Computed values

crystal, theory, remark, result
the gas-phase oxidative addition RhCl(PF3) + SiH2Cl2 → Rh(SiH2Cl)Cl2(PF3), ωB97M-V//ωB97X-D3(BJ), this method missed its lab check on activation energies, enthalpy of the singlet transition state for step 2 of 2 relative to the separated reactants at 298 K -75.1 kJ mol⁻¹
gas-phase ligand-exchange reaction Ti(CH₃)Cl₃ + AlH₃ → TiHCl₃ + AlH₂(CH₃), PW6B95-D3(BJ)//ωB97X-D3(BJ), not checked against measurements; a lower saddle may exist, enthalpy of the singlet transition state for step 1 of 2 relative to the separated reactants at 298 K -9.2 kJ mol⁻¹